First-principles data

1. SnMg4GeSi2O12 (space group P1): DFT-PBEsol (remark: doubtful: the cell and its end members may not have kept one structure) E_mix (ref. Mg2GeSiO6 and Mg2SnSiO6, both Cc) 12.87 meV/atom